DFT results

CCCHC(CF)O adsorbed on Al/Cu-terminated θ-CuAl2(101) was studied in rev-vdW-DF2, where its C-F bond length within the adsorbate equals 1.39 Å.